{"compound": "K4GeSe4", "space_group": "Pnma", "method": "r²SCAN+rVV10", "volume [Å³ per atom]": 34.1}
{"compound": "orthorhombic La₃AlTe₆", "space_group": "Cmc2₁", "method": "r2SCAN", "electron-phonon coupling λ with 0.1 electrons per atom in r2SCAN": 0.36, "logarithmic mean energy of the phonons that couple with 0.1 electrons per atom in r2SCAN [meV]": 9.9, "superconducting temperature by anisotropic theory with 0.1 electrons per atom in r2SCAN [K]": 0.2, "superconducting temperature with 0.1 electrons per atom in r2SCAN [K]": 0.2}
{"compound": "trigonal Pb₂Bi₂Te₄S", "space_group": "P3̄m1", "method": "HSE06+D3", "net magnetic moment [μB per atom]": 0.00}
{"compound": "Ti2TaC2", "space_group": "C2/c", "method": "the bands' velocities (r²SCAN, with PBEsol's spin-orbit correction)", "plasma energy in r2SCAN, with any correction for spin-orbit coupling [eV]": 3.86}
{"compound": "monoclinic EuB₂S₄", "space_group": "P2₁/c", "method": "HSE06", "calculated least direct gap [eV]": 2.96}
{"compound": "hexagonal LuInO₃", "space_group": "P6₃cm", "method": "HSE06", "calculated band gap [eV]": 3.37}
{"compound": "tetragonal CaZrV₂O₈", "space_group": "I4̄m2", "method": "r²SCAN+rVV10", "net magnetic moment [μB per atom]": 0.00}
{"compound": "Pr2Ga2Ge", "space_group": "Immm", "system": "(010) surface", "method": "r2SCAN", "work function [eV]": 3.56}
{"compound": "monoclinic Ag₂HgSnTeSe₃", "space_group": "Cm", "method": "r²SCAN+rVV10", "shear modulus [GPa]": 12, "Young's modulus [GPa]": 32}
{"compound": "tetragonal Sr₄Nb₃O₁₀", "space_group": "I4/mmm", "method": "r²SCAN+rVV10", "width of the clear window above the lowest plasmon [eV]": 2.76, "width of the hyperbolic range of photon energy [eV]": 0.17, "chroma C*": 62, "lightness L*": 37, "redness a*": 58, "yellowness b*": 24}
{"compound": "monoclinic HfSnO₄", "space_group": "P2/c", "method": "HSEsol", "volume [Å³ per atom]": 11.8}
{"compound": "olivine Mn₂GeS₄", "method": "r2SCAN", "formation energy [eV per atom]": -0.82}
{"compound": "rhombohedral Ca₂LaN", "space_group": "R3̄m", "method": "Meep, on r²SCAN", "wire grid's extinction ratio at 365 nm [dB]": 10.9, "wire grid's transmittance at 365 nm [%]": 66}
{"compound": "pyrochlore Hg₂Nb₂O₇", "method": "r2SCAN", "density [g/cm³]": 8.06, "energy above competing phases [meV/atom]": -11, "cohesive energy [eV/atom]": 5.06}
{"compound": "Ag2ZnIn2S5", "space_group": "C2221", "system": "temperature: 900, bands: hse06, carriers: holes, doping: 19", "method": "phonons at Γ and the response to a field (r²SCAN)", "static permittivity, as AMSET was given it": 9.5, "polar phonon's effective energy [meV]": 35}
{"compound": "hexagonal Zr₆PtSb₂", "space_group": "P6̄2m", "method": "PBEsol", "phonon-limited resistivity at 300 K along the best direction [μΩ cm]": 20.41, "ratio of the highest to the lowest resistivity by direction": 5.10, "phonon-limited resistivity at 77 K by Ziman's formula [μΩ cm]": 7.42, "rise of the phonon-limited resistivity with temperature at 300 K [% per K]": 0.356, "Drude lifetime of the electrons at 300 K [fs]": 10.6, "plasma energy in PBEsol [eV]": 3.24}